[PBE0-D3(BJ)//ωB97X-D3(BJ)] gaseous ZrCl(NMe2), name: chloro(dimethylamido)zirconium (remark: the singlet is spin-contaminated, so the true gap may differ much; a ground state's spin is unsure): ΔE(triplet → singlet) excluding zero-point energy = 0.09 eV
[r2SCAN-D4//ωB97X-D3(BJ)] gaseous MoBr(CO)2⁺, triplet, cation of: bromodicarbonylmolybdenum (remark: the singlet is spin-contaminated, so the true gap is probably about twice this; a ground state's spin is unsure): ΔE(triplet → singlet) excluding zero-point energy = 0.25 eV